Simulation summary

[optB88-vdW//r2SCAN+rVV10] bare ruthenium(0001), reaction Hf(OtBu)4 → Hf(OtBu)3* + OtBu* (Hf(OtBu)4 = tetrakis(tert-butoxo)hafnium) at a full inhibitor layer of ethanol (bound by EtOH → C2H5O* + ½ H2; 5.7 per nm²), less one molecule per cell,, cell footprint 1.57 nm² (remark: not checked against measurements; from a constrained structure, not a true saddle; the inhibitors move aside, over an unknown barrier): apparent barrier (transition state vs. separated reactants) = 2.35 eV, activation barrier relative to the adsorbed state = 3.53 eV, transition-state energy difference between the inhibited and uninhibited surfaces (inhibited − uninhibited, each at its best site) = 4.28 eV
[a collision-limit estimate on ωB97M-V//PBE0-D3(BJ)] the gas-phase reaction AlMe2(SiMe3) → AlMe2 + SiMe3 (remark: not checked against measurements): log10(k∞,max/s⁻¹) at 200 °C = -14.7, log10(k∞,max/s⁻¹) at 300 °C = -9.0, log10(k∞,max/s⁻¹) at 400 °C = -5.0
[transition-state theory on RPBE//r2SCAN+rVV10] Si(111) with a full layer of H, one on each top Si atom, etch step H2O2(g) → OH (on its neighbour Si) + OH (on the site's own Si), with the surface's Si-Si (the named bond) parted, which frees SiF3(OH) (the first reaction of H2O2 near the Si-Si back bond of (*Si)SiF3; once the site has reacted with 2 HF), simulation cell with a 1.15 nm² cross-section parallel to the surface (remark: r2SCAN+rVV10 missed its lab check on barriers; another bond may react more easily): log10 of the rate per vacant site in s⁻¹ for barrier crossing from the gas phase, 1 Torr and 25 °C = -15.2, log10 of the rate per vacant site in s⁻¹ for barrier crossing from the gas phase, 1 Torr and 250 °C = -7.9, log10 of the rate per vacant site in s⁻¹ for barrier crossing from the gas phase, 1 Torr and 600 °C = -3.7
[LAK on r2SCAN geometries] amorphous In-Ga-Zn oxide (In:Ga:Zn = 4:1:1), Zn atom (neighbours O at 1.90, 1.96, 2.02 and 2.08 Å; nearest metal Ga at 2.93 Å; 3.48 Å from the defect) at interstitial H (charge +1; as a hydroxyl; nearest metals Zn at 2.3 Å, In at 2.6 Å, Ga at 2.7 Å, In at 2.7 Å and In at 2.9 Å) (remark: such values missed their lab check; a learned potential made the glass; includes a lasting rearrangement of the glass): ⁶⁷Zn NQCC (C_Q) = -24.2 MHz, EFG tensor asymmetry = 0.17
[transition-state theory on r2SCAN+rVV10] amorphous HfO₂ with 6.7 OH/nm², reaction Si(nBu)(OH)3 → Si(nBu)(OH)2* + OH* (Si(nBu)(OH)3 = butyltrihydroxysilane), 1.19 nm² slab cell, gas phase at 10 Pa (remark: this method missed its lab check on sticking probabilities; one patch of a glass that a learned potential made; other bonds change too; the product can fall back, so it assumes a further step that takes 1 s; with estimated vibrations): base-10 logarithm of the per-site net rate in s⁻¹ at 150 °C, assuming no competing reactions = -8.5, base-10 logarithm of the per-site net rate in s⁻¹ at 250 °C, assuming no competing reactions = -6.9, base-10 logarithm of the per-site net rate in s⁻¹ at 350 °C, assuming no competing reactions = -6.9, base-10 logarithm of the per-site net rate in s⁻¹ at 450 °C, assuming no competing reactions = -8.2
[r2SCAN meta-GGA] random fcc Cu₀.₉₁₇In₀.₀₈₃ solid solution: average net atomic charge of Cu from Bader analysis = -0.03 e, average net atomic charge of In from Bader analysis = 0.37 e
[B2GP-PLYP-D3(BJ)//ωB97X-D3(BJ)] polar dissociation of an isolated PH(OH) molecule to PH⁺ and OH⁻ by electron impact (remark: not checked against measurements): thermodynamic energy threshold E_thr at 0 K = 12.07 eV
[transition-state theory on r2SCAN+rVV10] disordered RuO₂ on Ru(0001) with an OH density of 3.8 nm⁻² (ruthenium native-oxide model), reaction MoCl5 → MoCl4* + Cl* at a full inhibitor layer of acetic acid (bound by AcOH + OH* → C2H3O2* + H2O; 3.8 per nm²), 1.57 nm² slab cell, gas phase at 10 Pa (remark: not checked against measurements; its electronic state is in doubt; one patch of a glass that a learned potential made; other bonds change too; with estimated vibrations): log10 of the back-reaction rate constant in s⁻¹ at 400 °C = 8.6, log10 of the site-normalised forward rate (s⁻¹) at 400 °C, reverse step neglected = 4.1
[LAK on r2SCAN geometries] a-InGaZnO (In:Ga:Zn = 2:1:1), Zn atom (bonded to 4 O; 2.15 Å from the defect) at an O vacancy holding one H (charge -1; as H on metal; the missing O was bonded to 1 Ga and 2 Zn; nearest metals Zn at 1.6 Å, Ga at 1.6 Å, Zn at 2.2 Å, Zn at 2.6 Å and In at 3.3 Å) (remark: such values missed their lab check; a learned potential made the glass; the structure isn't a minimum in HSE06; it may ionize in a larger cell; metals trap two of the electrons, and in HSE06 such forms are almost never as stable as charge +1): ⁶⁷Zn NQCC (C_Q) = -27.8 MHz
[r2SCAN+rVV10] amorphous SiO2 with 4.1 OH per nm², bis(2,4-dimethylpentadienyl)ruthenium adsorbed on a full inhibitor layer of (dimethylamino)trimethylsilane (bound by SiMe3(NMe2) + H* → SiC3H9* + C2H7N; 2.8 per nm²), less one molecule per cell,, 1.45 nm² cell (remark: one patch of a glass that a learned potential made; the slab has a lower form): shortest H–Si distance between the molecule and the surface (H in the molecule, Si in the surface) = 2.91 Å, Δz of the precursor's Ru from the undisturbed layer's top heavy atom, positive above it = 1.7 Å, Bader net charge of the adsorbate = 0.01 e
[HSE06 (relaxed in HSE06)] oxygen interstitial (O_i) in amorphous In₂O₃, site that at defect charge 0 hosts a peroxo group, with two O–In bonds of 2.12 and 2.20 Å from one O and two of 2.17 and 2.21 Å from the other (remark: a learned potential made the glass; not checked against measurements, and a related check on crystals missed; the RPA puts such levels lower in energy; one site in one model): transition level (0/2-) below Ec = 0.24 eV
[r2SCAN+rVV10] ferroelectric Pca21-phase ZrO₂ with uncompensated V_O (4.69% of O sites), stress-free conditions, Zr₃₂O₆₁ computational cell, concerted polarization reversal of the whole cell via the tetragonal state: volume per cation site (TS) = 33.85 Å³, calculated VBM–CBM gap (at the transition state) = 1.3 eV